When Cd substituting for In in Pt4In in C2/c (1 in 6) is calculated with r2SCAN+SOC (remark: doubtful: it includes the strain energy of another functional's geometry), the substitution energy is 0.63 eV.
We ran DFT-LDA on a Si$_{\mathrm{Sn}}$ center in Ti$_2$Sn in P6$_3$/mmc (1 out of 12) (remark: doubtful: it includes the strain energy of another functional's geometry) and found that its substitution energy is -0.67 eV.
We ran MS-PBEl on a S$_{\mathrm{N}}$ center (next to 4 Hf, 1 Mo and 1 Ti) in Hf$_2$TiMoN$_2$ in Amm2 (1 out of 8) (remark: doubtful: it includes the strain energy of another functional's geometry) and found that its substitution energy is 2.41 eV.
When a Si$_{\mathrm{As}}$ center (site 2 of 4) in ordered AlAs$_{0.8}$Sb$_{0.2}$ in Cm (1 out of 20) is calculated with HSE (remark: doubtful: it includes the strain energy of another functional's geometry), the substitution energy is 2.44 eV.
When a Pb$_{\mathrm{Tl}}$ center in Tl$_2$ZrBr$_6$ in R-3 (1 out of 8) is calculated with optB86b-vdW (remark: doubtful: it includes the strain energy of another functional's geometry), the substitution energy is 1.19 eV.
We ran r2SCAN+rVV10 on Ti substituting for Ga in Ga2Se2Te in I41md (1 in 16) (remark: doubtful: it includes the strain energy of another functional's geometry) and found that its substitution energy is -0.31 eV.
When the F_S defect (next to 1 Mo and 2 Nb) in NbMo2ReS8 in Pmm2 (on 1 of 16 sublattice sites) is calculated with r2SCAN+D3(BJ)-ATM, the substitution energy is -2.12 eV.
We ran DFT-LDA on Sb substituting for Te (site 2 of 5) in MgHg5SeTe5 in P1 (1 in 15) (remark: doubtful: it includes the strain energy of another functional's geometry) and found that its substitution energy is 0.84 eV.
When a Sn$_{\mathrm{Hf}}$ center (6-fold site) in HfGeSiN$_4$ in Cm (1 out of 4) is calculated with rev-vdW-DF2 (remark: doubtful: it includes the strain energy of another functional's geometry), the substitution energy is 5.04 eV.
We ran GGA-PBEsol on a Ti$_{\mathrm{Sc}}$ center in ScZrRuIn in P4mm (1 out of 8) and found that its substitution energy is 0.60 eV.
We ran MACE-MPA-0 (machine-learned potential) on a Li$_{\mathrm{Ga}}$ center in Mg$_2$Cu$_3$Ga in P6$_3$/mmc (1 out of 6) and found that its substitution energy is 0.63 eV.
We ran GGA-PBEsol on a Ga$_{\mathrm{Al}}$ center in ZrIn$_2$Al in I4/mmm (1 out of 9) and found that its substitution energy is -0.23 eV.
When a Pb$_{\mathrm{Bi}}$ center in Pd$_9$CuBi$_2$ in P4/mmm (1 out of 4) is calculated with optB88-vdW (remark: doubtful: it includes the strain energy of another functional's geometry), the substitution energy is -0.04 eV.
When Ga substituting for Ge in Ag2GeSiTe4 in Fmm2 (1 in 4) is calculated with r2SCAN+D3(BJ), the substitution energy is -0.43 eV.
When a P$_{\mathrm{N}}$ center (site 4 of 4) in ZrTi$_2$N$_3$ in P-3m1 (1 out of 24) is calculated with DFT-LDA (remark: doubtful: it includes the strain energy of another functional's geometry), the substitution energy is 5.01 eV.
We ran r²SCAN on a Pb$_{\mathrm{Ge}}$ center (site 3 of 3) in ordered SrSi$_{0.25}$Ge$_{0.75}$ in Pmm2 (1 out of 12) and found that its substitution energy is 0.28 eV.
We ran r²SCAN on an Au$_{\mathrm{Nb}}$ center in Nb$_3$Ir in Pm-3n (1 out of 24) (remark: doubtful) and found that its substitution energy is 1.05 eV.
When Ni substituting for Si in Co2FeSi in Fm-3m (1 in 8) is calculated with PET-OMat-S (machine-learned potential), the substitution energy is 1.13 eV.
When a Sn$_{\mathrm{In}}$ center in Hf$_3$InN in Cmcm (1 out of 6) is calculated with PET-OMAD-S (machine-learned potential), the substitution energy is -0.49 eV.
When a Bi$_{\mathrm{Mo}}$ center (site 1 of 2) in ZrTaMo$_2$S$_8$ in Pmm2 (1 out of 4) is calculated with rVV10, the substitution energy is 3.51 eV.
When a Si$_{\mathrm{Se}}$ center in CZTSe in I-42m (1 out of 16) is calculated with r2SCAN+rVV10, the substitution energy is 2.43 eV.
When Au substituting for Co (next to 8 Co and 4 Fe) in FeCo2Ni2 in I4mm (1 in 18) is calculated with MACE-MPA-0 (machine-learned potential), the substitution energy is 0.76 eV.
We ran GGA-PBEsol on Mg substituting for Ag in Ag2CdSiS2Se2 in C2 (1 in 8) and found that its substitution energy is -1.08 eV.
When a Pd$_{\mathrm{Co}}$ center in CsCl-type cobalt monosilicide in Pm-3m (1 out of 16) is calculated with SevenNet-0 (machine-learned potential), the substitution energy is 0.37 eV.